{"compound": "AlMo4S8", "space_group": "F-43m", "method": "r2SCAN meta-GGA", "remark": "the magnetic order is undecided", "magnetic moment [μB per atom]": 0.08}
{"compound": "YGeTe3", "space_group": "#148", "method": "r²SCAN+rVV10", "magnetic moment [μB per atom]": 0.00}
{"compound": "rock-salt calcium sulfide", "space_group": "#225", "method": "r²SCAN+rVV10", "magnetic moment [μB per atom]": 0.00}
{"compound": "BiRe2O6", "space_group": "C2/c", "method": "r2SCAN meta-GGA", "magnetic moment [μB per atom]": 0.00}